Simulation summary

Crystal, System, Method, Remark, Frozen-atom removal energy (to take neutral HfBr far away with every atom frozen) [eV]
reconstructed bare monoclinic HfO₂(001) with 0.9 nm⁻² of O sites then each taken by 2 Br, "recoil ejection of HfBr from the surface, kick along the outward normal to the group HfBr as a whole with ligands that it shared with its neighbours, which has 4 Hf-O and 1 Hf-Br bonds to the surface and whose Hf lies 1.93 Å below the highest atom, 1.06 nm² cell at 0 K", r²SCAN+rVV10 on r²SCAN geometries, not checked against measurements, 19.25